Calculations on Ag$_2$GaS$_3$ (space group Imm2) with r2SCAN yield a mean Bader effective charge Q$_B$ of Ag of 0.49 e, a mean Bader effective charge Q$_B$ of Ga of 1.31 e and a mean Bader effective charge Q$_B$ of S of -0.76 e.
With r2SCAN, we obtain for Pd$_2$CuAg$_3$ (space group P$\bar{1}$) a mean Bader effective charge Q$_B$ of Pd of -0.20 e, a mean Bader effective charge Q$_B$ of Cu of 0.22 e and a mean Bader effective charge Q$_B$ of Ag of 0.06 e.
With r2SCAN, we obtain for Fe$_2$NiCu (space group P4mm) a mean Bader effective charge Q$_B$ of Fe of 0.16 e, a mean Bader effective charge Q$_B$ of Ni of -0.20 e and a mean Bader effective charge Q$_B$ of Cu of -0.12 e.
Calculations on La$_5$RhGe$_2$ (space group Pbam) with r2SCAN yield a mean Bader effective charge Q$_B$ of La of 1.18 e, a mean Bader effective charge Q$_B$ of Rh of -2.04 e and a mean Bader effective charge Q$_B$ of Ge of -1.93 e.
Calculations on HfZrZn$_{17}$ (space group R3m) with r2SCAN yield a mean Bader effective charge Q$_B$ of Hf of 1.47 e, a mean Bader effective charge Q$_B$ of Zr of 1.45 e and a mean Bader effective charge Q$_B$ of Zn of -0.17 e.
Calculations on NaTlIn$_2$Cl$_4$ (space group P2/m) with r2SCAN+rVV10 yield a mean Bader effective charge Q$_B$ of Na of 0.89 e, a mean Bader effective charge Q$_B$ of Tl of 0.70 e, a mean Bader effective charge Q$_B$ of In of 0.78 e and a mean Bader effective charge Q$_B$ of Cl of -0.79 e.
With r2SCAN, we obtain for YCo4Sn2Ge4 (space group I-42m) a mean Bader effective charge Q$_B$ of Y of 1.71 e, a mean Bader effective charge Q$_B$ of Co of -0.36 e, a mean Bader effective charge Q$_B$ of Sn of 0.24 e and a mean Bader effective charge Q$_B$ of Ge of -0.19 e.
Calculations on Sb$_8$Te$_9$ (space group R$\bar{3}$m) with r2SCAN+rVV10 yield a mean Bader effective charge Q$_B$ of Sb of 0.45 e and a mean Bader effective charge Q$_B$ of Te of -0.40 e.
Calculations on LiGe2MoO6 (space group C2/c) with r2SCAN+U yield a mean Bader effective charge Q$_B$ of Li of 0.92 e, a mean Bader effective charge Q$_B$ of Ge of 2.48 e, a mean Bader effective charge Q$_B$ of Mo of 2.01 e and a mean Bader effective charge Q$_B$ of O of -1.31 e.
With r2SCAN, we obtain for Y3RuZn2 (space group P4/mmm) a mean Bader effective charge Q$_B$ of Y of 1.50 e, a mean Bader effective charge Q$_B$ of Ru of -1.86 e and a mean Bader effective charge Q$_B$ of Zn of -1.32 e.
Calculations on PbGa$_2$Se$_2$S$_2$ (space group Cccm) with r2SCAN+rVV10 yield a mean Bader effective charge Q$_B$ of Pb of 1.13 e, a mean Bader effective charge Q$_B$ of Ga of 1.20 e, a mean Bader effective charge Q$_B$ of Se of -0.81 e and a mean Bader effective charge Q$_B$ of S of -0.95 e.
With r2SCAN+U+rVV10, we obtain for Tl$_3$In$_3$CrCl$_8$ (space group C2/m) a mean Bader effective charge Q$_B$ of Tl of 0.73 e, a mean Bader effective charge Q$_B$ of In of 0.79 e, a mean Bader effective charge Q$_B$ of Cr of 1.40 e and a mean Bader effective charge Q$_B$ of Cl of -0.75 e.